{"compound": "monoclinic Al3GaPAs2Sb", "space_group": "Cm, #8", "method": "rev-vdW-DF2", "remark": "doubtful: it includes the strain energy of another functional's geometry", "mixing enthalpy with respect to Cm Ga4PAs2Sb and Cm Al4PAs2Sb [meV per atom]": 2.148}
{"compound": "monoclinic Al2Ga2PAs2Sb", "space_group": "Cm, #8", "method": "MS2", "remark": "doubtful: it includes the strain energy of another functional's geometry", "mixing enthalpy with respect to Cm Ga4PAs2Sb and Cm Al4PAs2Sb [meV per atom]": 12.78}